DFT results

- silicon, C interstitial neighboring the O interstitial, charge +1, spin 1/2, about Cs symmetry, nucleus: Si with 4 Si at 2.32 to 2.36 Å, 3.42 Å from the atom with the most spin, mean of 2 alike: DD-PBE0 on HSE06 geometries (remark: sensitive to the k-mesh) net spin within the atom's Voronoi cell 0.039 electrons